Simulation summary

HSE06 hybrid DFT run on 4H-silicon carbide, arsenic-nitrogen pair (As_Si–Nᵢ), 4H polytype, charge +1, spin 1/2, on the quasi-cubic site of Si, about C1 symmetry, nucleus: C with 4 Si at 1.85 to 1.90 Å, 2.76 Å from the atom with the most spin finished: isotropic ¹³C hyperfine coupling a = 16.5 MHz, axial ¹³C hyperfine coupling b (A∥ = a + 2b) = 2.62 MHz, net spin on the atom (in its Voronoi cell) = 0.024 electrons, net s spin on the atom (in its PAW sphere) = 0.003 electrons, net p spin on the atom (in its PAW sphere) = 0.011 electrons